Simulation summary

* alpha-Al$_2$O$_3$ (space group No. 167), C$_\text{O}$ center, charge +1, spin 1/2, about C1 symmetry, nucleus: Al with 5 O at 1.87 to 2.02 Å and 1 C at 1.94 Å, 1.94 Å from the atom with the most spin: DD-PBE0 on HSE06 geometries (remark: this charge is never the stable one) quadrupole coupling eQVzz/h of ²⁷Al -12.7 MHz, net spin on the atom (in its Voronoi cell) -0.001 electrons